HSE06 hybrid DFT gives a Si vacancy near the interface of SiO2 on 4H-SiC(11-20) (6.8 Å into the 4H-SiC from interface 1, at a site bonded to 4 C) (remark: one site in one model; this method missed its lab check) an A_iso(C1̄3) at the site of maximum spin density, q = -3 of 132.7 MHz.